GaB2N2P (space group I-4m2) by DFT (PBEsol) (remark: doubtful) -> conduction-band effective mass 0.40 m_0
Ga$_2$Al$_4$P$_5$As (space group P3m1, #156) by DFT (PBEsol) -> conduction-band effective mass 0.34 m_0
KIrS$_2$ (space group P6$_3$/mmc, #194) by r2SCAN meta-GGA -> conduction-band effective mass 0.43 m_0
K$_2$Mg$_3$PbP$_4$ (space group C222, #21) by r2SCAN meta-GGA (remark: doubtful) -> conduction-band effective mass 0.30 m_0
Ca$_2$Al$_2$S$_5$ (space group Ima2, #46) by DFT (PBEsol) -> conduction-band effective mass 0.46 m_0
Sr2Sc2O5 (space group C2/m) by mBJ -> conduction-band effective mass 2.46 m_0
Ra$_3$Sr$_3$S$_5$O (space group Cm, #8) by r2SCAN meta-GGA (remark: doubtful) -> conduction-band effective mass 0.46 m_0
Ba2YO3F (space group P4/nmm) by DFT (PBEsol) -> conduction-band effective mass 0.70 m_0
InAlBSb$_3$ (space group Pmn2$_1$, #31) by r2SCAN meta-GGA -> conduction-band effective mass 0.06 m_0
PdO2 (space group P-3m1) by DFT-LDA (remark: doubtful: it relaxed to a cell whose proportions differ from the given one's by over 8%) -> conduction-band effective mass 0.69 m_0
Li$_2$AlGaSe$_4$ (space group I$\bar{4}$, #82) by SOGGA11 -> conduction-band effective mass 0.82 m_0
Mg$_2$SnGeO$_6$ (space group C2/m, #12) by DFT (PBEsol) -> conduction-band effective mass 0.26 m_0
Cs$_3$ClBr$_2$ (space group P$\bar{3}$m1, #164) by rSCAN -> conduction-band effective mass 0.39 m_0
CsRbMg$_2$P$_2$ (space group P4mm, #99) by r2SCAN meta-GGA -> conduction-band effective mass 0.44 m_0
CsGaAsH (space group P3m1, #156) by HLE16 -> conduction-band effective mass 0.12 m_0
TaAsO$_5$ (space group P4/nmm, #129) by DFT (PBEsol) -> conduction-band effective mass 0.79 m_0
YSi$_2$TaS$_8$ (space group I$\bar{4}$m2, #119) by DFT (PBEsol) (remark: doubtful) -> conduction-band effective mass 0.31 m_0
Sn3N4 (space group R-3m) by mBJ -> conduction-band effective mass 0.13 m_0
Mg$_3$Cd$_2$ZnS$_6$ (space group P3m1, #156) by r2SCAN+D3(BJ)-ATM -> conduction-band effective mass 0.25 m_0
MgP$_4$O$_8$ (space group P$\bar{1}$, #2) by PBEsol+D3(BJ) (remark: doubtful) -> conduction-band effective mass 7.10 m_0
SrGa$_4$S$_7$ (space group C2/c, #15) by vdW-DF2 -> conduction-band effective mass 0.27 m_0
Ca2Nb2O7 (space group Cmc21) by HISS -> conduction-band effective mass 1.05 m_0
Ga$_2$SeTe$_2$ (space group Imm2, #44) by DFT-LDA -> conduction-band effective mass 0.27 m_0
Li4SSe (space group P4/mmm) by DFT-LDA -> conduction-band effective mass 0.37 m_0